First-principles data

At the HSE06+D3(BJ) level, Bi_Nb (site 2 of 2) in hexagonal NbSe₂ (P6₃/mmc) (1 in 12) (remark: doubtful: it includes the strain energy of another functional's geometry) shows a substitution energy E_sub of 4.04 eV.
According to GGA-PBEsol, the (010) face of monoclinic Sc₃Hf₂ZrN₆ (C2/m) (9.5 Å film) has a vacuum work function of 2.82 eV.
According to GGA-PBEsol, Mo3W (Fm-3m) has a Debye temperature from elastic constants of 429.5 K.
At the r²SCAN level, half-Heusler GdPdBi shows a mean atomic volume of 25.4 Å³/atom.